DFT results

| formula | space group | theory | total magnetic moment per atom [μ_B/atom] |
|---|---|---|---|
| beta-niobium(V) oxynitride | - | r2SCAN | 0.00 |
| MgGa2Te2Se2 | P1 | r2SCAN | 0.00 |
| SrMg4Se5 | Imm2 | r2SCAN | 0.00 |
| Li₆NiZn₂Si₃ | Cc | r2SCAN | 0.00 |
| potassium azide | R3̄m | r2SCAN | 0.00 |
| Cs3RhCl2F4 | I4/m | r2SCAN+rVV10 | 0.00 |
| CsNa2Au3P2 | R-3m | optB86b-vdW | 0.00 |
| RePtAl₂ | Fm3̄m | PBEsol | 0.00 |